Calculated properties

[RPA@r2SCAN] boron monoselenide (BSe) (P6_3/mmc, #194): structural energy difference relative to the R-3m form = 1283 meV/atom
[r2SCAN+D3(BJ)] CdI2-type zirconium diselenide: structural energy difference relative to the R-3m form = -10.01 meV/atom